At the r²SCAN level, Au$_{4}$SnP$_{10}$ (space group #160) shows a mean Bader charge (Au) of -0.20 e, a mean Bader charge (Sn) of 0.96 e and a mean Bader charge (P) of -0.01 e.
At the r²SCAN level, Y2NiCu3 (space group Pmm2) shows a mean Bader charge (Y) of 1.69 e, a mean Bader charge (Ni) of -0.97 e and a mean Bader charge (Cu) of -0.80 e.
At the r²SCAN level, Ca$_{2}$Y$_{2}$In$_{3}$ (space group #166) shows a mean Bader charge (Ca) of 1.29 e, a mean Bader charge (Y) of 1.44 e and a mean Bader charge (In) of -1.82 e.
According to r²SCAN, BaMg$_{2}$Au$_{4}$Zn (space group #166) has a mean Bader charge (Ba) of 1.32 e, a mean Bader charge (Mg) of 1.59 e, a mean Bader charge (Au) of -1.25 e and a mean Bader charge (Zn) of 0.50 e.
According to r²SCAN, YZr$_{2}$ (space group #63) has a mean Bader charge (Y) of 1.10 e and a mean Bader charge (Zr) of -0.55 e.
At the r²SCAN level, Cu2 La1 Nd1 O2 Te2 (space group P4mm) shows a mean Bader charge (La) of 2.01 e, a mean Bader charge (Nd) of 2.08 e, a mean Bader charge (Cu) of 0.23 e, a mean Bader charge (O) of -1.38 e and a mean Bader charge (Te) of -0.90 e.
According to r²SCAN, Li5Ce3S8 (space group R-3m) has a mean Bader charge (Li) of 0.91 e, a mean Bader charge (Ce) of 1.94 e and a mean Bader charge (S) of -1.30 e.
At the r²SCAN level, Pd2Pt3Al2 (space group C2/m) shows a mean Bader charge (Pd) of -0.67 e, a mean Bader charge (Pt) of -0.95 e and a mean Bader charge (Al) of 2.09 e.
At the r²SCAN level, Na$_{2}$Tl$_{2}$B$_{10}$O$_{17}$ (space group #15) shows a mean Bader charge (Na) of 0.90 e, a mean Bader charge (Tl) of 0.83 e, a mean Bader charge (B) of 2.43 e and a mean Bader charge (O) of -1.63 e.
According to r²SCAN, Ca2Ag5Zn4 (space group Fmmm) has a mean Bader charge (Ca) of 1.44 e, a mean Bader charge (Ag) of -0.52 e and a mean Bader charge (Zn) of -0.07 e.
According to r2SCAN+rVV10, Cs$_{2}$YbIBrCl$_{2}$ (space group #107) has a mean Bader charge (Cs) of 0.84 e, a mean Bader charge (Yb) of 1.56 e, a mean Bader charge (I) of -0.78 e, a mean Bader charge (Br) of -0.81 e and a mean Bader charge (Cl) of -0.83 e.
At the r²SCAN level, Mg$_{5}$NiPd$_{6}$ (space group #71) shows a mean Bader charge (Mg) of 1.59 e, a mean Bader charge (Ni) of 0.05 e and a mean Bader charge (Pd) of -1.33 e.
At the r²SCAN level, Rh2Ga9 (space group Pc) shows a mean Bader charge (Rh) of -0.99 e and a mean Bader charge (Ga) of 0.22 e.
At the r²SCAN level, Zr$_{2}$Ni$_{2}$SnSb (space group #122) shows a mean Bader charge (Zr) of 1.53 e, a mean Bader charge (Ni) of -0.97 e, a mean Bader charge (Sn) of -0.47 e and a mean Bader charge (Sb) of -0.65 e.
According to r2SCAN+rVV10, AlCr$_{2}$Te$_{4}$ (space group #227) has a mean Bader charge (Al) of 1.89 e, a mean Bader charge (Cr) of 1.00 e and a mean Bader charge (Te) of -0.97 e.
At the r2SCAN+U+rVV10 level, NaAgCoBr$_{4}$ (space group #82) shows a mean Bader charge (Na) of 0.88 e, a mean Bader charge (Ag) of 0.50 e, a mean Bader charge (Co) of 1.09 e and a mean Bader charge (Br) of -0.62 e.
According to r²SCAN, Sr$_{5}$PtAg$_{2}$ (space group #15) has a mean Bader charge (Sr) of 1.19 e, a mean Bader charge (Pt) of -2.12 e and a mean Bader charge (Ag) of -1.91 e.
At the r²SCAN level, Sc$_{2}$Pd$_{3}$Si$_{5}$ (space group #72) shows a mean Bader charge (Sc) of 1.62 e, a mean Bader charge (Pd) of -1.34 e and a mean Bader charge (Si) of 0.16 e.
At the r²SCAN level, Ba3AgTe2O9 (space group P-3m1) shows a mean Bader charge (Ag) of 0.81 e, a mean Bader charge (Ba) of 1.62 e, a mean Bader charge (Te) of 2.96 e and a mean Bader charge (O) of -1.29 e.
At the r²SCAN level, NbW2Mo (space group Immm) shows a mean Bader charge (Nb) of 0.77 e, a mean Bader charge (W) of -0.31 e and a mean Bader charge (Mo) of -0.14 e.
According to r²SCAN, Ag$_{2}$ZnPdF$_{6}$ (space group #14) has a mean Bader charge (Ag) of 0.79 e, a mean Bader charge (Zn) of 1.52 e, a mean Bader charge (Pd) of 1.12 e and a mean Bader charge (F) of -0.70 e.
According to r2SCAN+U, double perovskite Sr$_{2}$NiTeO$_{6}$ (space group #12) has a mean Bader charge (Sr) of 1.64 e, a mean Bader charge (Ni) of 1.41 e, a mean Bader charge (Te) of 3.43 e and a mean Bader charge (O) of -1.35 e.
At the r²SCAN level, GdNbO$_{4}$ (space group #13) shows a mean Bader charge (Gd) of 2.23 e, a mean Bader charge (Nb) of 2.82 e and a mean Bader charge (O) of -1.26 e.
According to r²SCAN, TaMn2Ni9 (space group P4/mmm) has a mean Bader charge (Ta) of 1.36 e, a mean Bader charge (Mn) of 0.69 e and a mean Bader charge (Ni) of -0.30 e.